First-principles data

HSE06 ΔSCF on r2SCAN geometries gives Al on Zn's site next to N on Se's site in zinc-blende ZnSe [F-43m] (charge 0, atom: N with 1 Al at 1.85 Å and 3 Zn at 2.02 Å, part of the defect) (remark: such values missed their lab check) a core-level N 1s binding-energy shift (relative to N on Se's site at charge -1) of 0.81 eV.

HISS gives C on O's site next to interstitial Li in alpha-quartz SiO2 [P3221] (net spin 0 μB at charge +3 and 1 μB at charge +2) (remark: the same atoms are lower as another defect; one charge is never the lowest (negative U); the pair isn't bound at some charges; an unsure charge correction; this method missed its lab check) a transition level above valence band (+3/+2) of 2.03 eV and a transition level below conduction band (+3/+2) of 6.95 eV.